Computed values

| formula | case | theory | remark | core-level F 1s binding-energy shift (relative to F bonded to S in gaseous SF6, after adding the adsorbate-free surface's work function) [eV] |
|---|---|---|---|---|
| uncovered (111) face of aluminum | F atom (in F3S, which has no bond to the surface; bonded to S; F-S 1.68 Å) of reacted SF6 (split into F3S (with no bond to the surface) and 3 × F (on Al)), coverage 0.91 per nm² | RPBE ΔSCF on r2SCAN+rVV10 geometries | not checked against measurements; other products may be lower; a charge-transfer final state, so the main line may lie higher | -6.53 |